Calculated properties

formula & symmetry & theory & remark & energy of formation [eV per atom] \\
\hline
LaMgSi & I41md & PBEsol & - & -0.43 \\
ScZr4 & I4/m & PBEsol & - & 0.02 \\
Ge7Si3 & Imm2 & r²SCAN & - & 0.01 \\
Ga2SSe2 & I41md & N12 & doubtful: it includes the strain energy of another functional's geometry & -0.60 \\